First-principles data

BaCuGa in P$\bar{6}$m2 (using the BaPdGa cell parameters) was studied in HSE06, where its theoretical band gap equals 0.00 eV.

Within HSE03, Hf$_2$MoIn in Cmmm is found to have a theoretical band gap of 0.00 eV.

Within HISS, Co$_3$IrGeSi$_3$ in R3 is found to have a theoretical band gap of 0.00 eV.

InAl$_4$As$_2$Sb$_3$ in Cm was studied in CAM-B3LYP, where its theoretical band gap equals 4.35 eV.

Within PBEsol0, Al$_3$PAs$_2$ in I$\bar{4}$m2 (+1.6% (110) biaxial strain) is found to have a theoretical band gap of 2.59 eV.

CsHg$_2$InSe$_4$ in I222 was studied in HSE06, where its theoretical band gap equals 2.45 eV.

Within HSE12s, Zr$_4$RuAlC$_2$ in P$\bar{6}$m2 is found to have a theoretical band gap of 0.00 eV.

Al$_4$PAs$_2$Sb in P$\bar{4}$m2 (using the Ga$_4$PAs$_2$Sb cell parameters) was studied in HSE06, where its theoretical band gap equals 1.66 eV.

Sc4SbTe4 in C2/m (-2% uniaxial strain along [001]) was studied in PBEsol, where its theoretical band gap equals 0.00 eV.

Within HSE06, TlK$_2$RbBr$_4$ in P2/m (biaxially strained by +3.6% in the (001) plane) is found to have a theoretical band gap of 4.62 eV.

La$_4$N$_2$S$_3$ in C2/c was studied in r2SCAN+D3(BJ)-ATM, where its theoretical band gap equals 2.02 eV.

PdPt$_3$Ag$_4$ in C222 was studied in HISS, where its theoretical band gap equals 0.00 eV.

Within optB88-vdW, 3R graphite (carbon) (under 1.5 GPa) is found to have a theoretical band gap of 0.00 eV. In the lab, C (diamond, Fd-3m) at ambient pressure shows a band gap of 5.3 eV (0 K).

Within r²SCAN, Sn$_2$Ge$_2$SSe$_3$ in Pm (+3% (001) biaxial strain) is found to have a theoretical band gap of 1.27 eV.

Within optB88-vdW, Ba$_2$LaSbO$_6$ in Fm$\bar{3}$m is found to have a theoretical band gap of 4.03 eV.

Ir$_4$SbAs$_3$Te$_4$ in Cm was studied in HSE06 (remark: doubtful), where its theoretical band gap equals 0.52 eV.